According to DFT-PBEsol, Hg3CdSe2Te2 (Pm, #6) ((001)-plane biaxial strain: -2.4%) has a cell parameter a of 7.553 Å, a b lattice parameter of 4.369 Å, a unit-cell parameter c of 7.868 Å, a crystallographic density Dx of 7.608 g/cm³, an average nearest-neighbor distance of 2.673 Å and a minimum first-shell distance around Te of 2.759 Å.
According to DFT-r2SCAN, YSc2GaN4 (I4/mmm) has a cell parameter a of 4.633 Å, a unit-cell parameter c of 8.850 Å, a crystallographic density Dx of 5.326 g/cm³ and an average nearest-neighbor distance of 2.175 Å.
At the DFT-PBEsol level, Sn2SrCaO6 (P4/mmm, #123) (P = 4 GPa) shows a cell parameter a of 5.674 Å, a unit-cell parameter c of 4.010 Å, a crystallographic density Dx of 5.930 g/cm³, an average nearest-neighbor distance of 2.170 Å, a minimum first-shell distance around Sn of 2.005 Å and a longest center-to-vertex distance in the Sn coordination polyhedron of 2.006 Å.
According to DFT-r2SCAN, SnGePb4 (P3m1, #156) (P = 0.5 GPa) has a cell parameter a of 4.689 Å, a unit-cell parameter c of 11.66 Å, a crystallographic density Dx of 7.630 g/cm³, an average nearest-neighbor distance of 2.836 Å, a minimum first-shell distance around Sn of 2.894 Å and a longest center-to-vertex distance in the Sn coordination polyhedron of 2.934 Å.
At the DFT-PBE level, NiPdPt2Si4 (Pm, #6) shows a cell parameter a of 5.491 Å, a b lattice parameter of 3.544 Å, a unit-cell parameter c of 5.974 Å, a crystallographic density Dx of 9.536 g/cm³, an average nearest-neighbor distance of 2.393 Å and an angle β between the conventional lattice vectors a and c of 90.10 degrees.
At the DFT-PBE level, TaScBa2O6 (P4/mmm, #123) ((110)-plane biaxial strain: +0.5%) shows a cell parameter a of 4.143 Å, a unit-cell parameter c of 8.465 Å, a crystallographic density Dx of 6.817 g/cm³, an average nearest-neighbor distance of 2.194 Å, a minimum first-shell distance around O of 1.968 Å and a longest center-to-vertex distance in the O coordination polyhedron of 2.072 Å.
At the DFT-r2SCAN level, SnHfPb2O6 (P4/mmm, #123) (P = 5 GPa) shows a cell parameter a of 4.074 Å, a unit-cell parameter c of 8.089 Å, a crystallographic density Dx of 9.990 g/cm³ and an average nearest-neighbor distance of 2.192 Å.
At the DFT-r2SCAN level, Sn4Ge2Se3Te3 (P2/m) (at 8 GPa) shows a cell parameter a of 7.130 Å, a crystallographic density Dx of 6.929 g/cm³, an average nearest-neighbor distance of 2.890 Å, a minimum first-shell distance around Te of 2.819 Å, a longest center-to-vertex distance in the Te coordination polyhedron of 2.969 Å and a ΔV/V0 of -11.67 %.